When AuAg (space group R-3m) is calculated with LAK, the density of states within about 0.2 eV of the Fermi level is 0.277 states/eV per atom and the mean Fermi velocity is 13.93 10⁵ m/s. We ran LDA+SOC on Ta4MoC4 (space group I4/m) and found that its density of states within about 0.2 eV of the Fermi level is 0.254 states/eV per atom. We ran MACE-MPA-0 (machine-learned potential) on Ag2Pd2SnSb (space group P4mm) (remark: without LO-TO splitting) and found that its top optical phonon is 147 cm-1. We ran DFT (PBEsol) on LiCuH (space group P4/mmm) (lattice parameters set to LiPdH values) and found that its density of states within about 0.2 eV of the Fermi level is 0.239 states/eV per atom, its mean Fermi velocity is 8.451 10⁵ m/s, its Drude plasma energy (mean over directions) is 6.910 eV, its Drude plasma energy (in the basal plane) is 7.304 eV, its Drude plasma energy (along c) is 6.045 eV and its resistivity times mean free path, ρλ (mean over directions) is 9.193 10⁻¹⁶ Ω m². We ran mBJ on CsRb2Ir3Se6 (space group Cm) (lattice parameters set to CsRb2Ir3S6 values) and found that its theoretical band gap is 1.7 eV. When Ti6Si2C (space group P-62m) is calculated with MACE-MPA-0 (machine-learned potential), the volume is 14 Å³/atom. When V2TiSiC4 (space group P3m1) is calculated with r2SCAN meta-GGA, the volume is 12 Å³/atom. When ZrPt2In (space group Fm-3m) is calculated with LDA (VWN), the density of states within about 0.2 eV of the Fermi level is 0.593 states/eV per atom and the mean Fermi velocity is 5.869 10⁵ m/s. We ran DFT (PBEsol) on ZnLa2 (space group Cmcm) and found that its density of states within about 0.2 eV of the Fermi level is 1.041 states/eV per atom, its shear modulus (Hill average) is 19.99 GPa, its Young's modulus (Hill average) is 51.33 GPa, its Poisson's ratio (Hill average) is 0.284, its longitudinal speed of sound in a polycrystal is 3.144 km/s and its transverse speed of sound in a polycrystal is 1.727 km/s. When Mo2RuCu (space group Cmmm) (on the lattice of Ta2RuCu) is calculated with GAM, the theoretical band gap is 0.0 eV. When Ba2MgCd3Sb4 (space group C222) is calculated with r2SCAN meta-GGA, the volume is 31 Å³/atom. When Sr2HfS4 (space group Pbam) (-1% strain applied along the [010] axis) is calculated with r2SCAN meta-GGA, the lattice constant a is 7.365 Å, the lattice constant b is 11.82 Å, the lattice constant c is 4.002 Å, the density is 4.593 g/cm³, the mean distance to the nearest neighbour is 2.658 Å and the shortest distance from S to its first shell of neighbours is 2.500 Å.